First-principles data

[r2SCAN with spin-orbit coupling] Li2 Lu1 S4 Sb1 (#5): VBM k-linear spin-splitting strength (r2SCAN+SOC) = 1.59 eV Å, valence-band-edge valley splitting calculated with r²SCAN = 0.000 meV
[r2SCAN with spin-orbit coupling] TlSb2O3I (R3): VBM k-linear spin-splitting strength (r2SCAN+SOC) = 0.18 eV Å, valence-band-edge valley splitting calculated with r²SCAN = 0.000 meV
[r2SCAN with spin-orbit coupling] Ag1 Hg1 I4 Tl1 (#82): VBM k-linear spin-splitting strength (r2SCAN+SOC) = 0.32 eV Å, valence-band-edge valley splitting calculated with r²SCAN = 0.000 meV
[r2SCAN with spin-orbit coupling] Pb4 Te5 Zn1 (#156): VBM k-linear spin-splitting strength (r2SCAN+SOC) = 2.83 eV Å, valence-band-edge valley splitting calculated with r²SCAN = 0.000 meV